Calculated properties

With r²SCAN, we obtain for LaZnAl11O19 (P63mc) an energy above hull of 0.0 meV/atom, a cohesive energy of 6.36 eV/atom and a density of 4.48 g/cm³.

Calculations on Ba$_2$CePaO$_6$ (Fm$\bar{3}$m) with r²SCAN yield an energy above hull of 70 meV/atom, a cohesive energy of 6.65 eV/atom, a density of 6.79 g/cm³ and a formation energy with spin-orbit coupling of -3.518 eV/atom.